| Crystal | Symmetry | System | Theory | Result |
|---|---|---|---|---|
| Co20Al3B6 | Fm-3m | (111) surface | GGA-PBEsol | surface formation energy 2.70 J/m^2 |
| Tc2Re7Ge | #187 | - | a learned potential, on a structure that the potential relaxed and DFT didn't | V_MLIP (MLIP-relaxed geometry, not DFT-relaxed) 14.51 A^3/atom; MLIP formation energy (MLIP-relaxed structure, no DFT relaxation) -0.006 eV per atom; MLIP energy above competing phases (MLIP-relaxed structure, no DFT relaxation) 43 meV/atom |
| Sc2Mg3Co3 | R-3m | - | r²SCAN | crystallographic density D_x 4.02 g/cm3; E_compound − E_competing phases 34 meV/atom; crystal binding energy relative to isolated atoms 3.56 eV per atom; density of states at the Fermi level 0.67 per eV per atom |
| barium manganese arsenide | #139 | - | r²SCAN | K_0 50 GPa |
| Sc2TiAl | P4/mmm | - | r²SCAN | crystallographic density D_x 3.38 g/cm3; E_compound − E_competing phases 59 meV/atom; crystal binding energy relative to isolated atoms 4.32 eV per atom; density of states at the Fermi level 0.61 per eV per atom |
| KNiCoSe2 | C222 | - | r²SCAN | crystallographic density D_x 5.02 g/cm3; E_compound − E_competing phases 37 meV/atom; density of states at the Fermi level 0.12 per eV per atom |
| V3Mg4O7 | #148 | - | r2SCAN+U | average volume per atom 9.6 A^3/atom |
| MnSi2B2O8 | P-1 | - | r2SCAN+U | shear elastic modulus 77 GPa; Young modulus 196 GPa |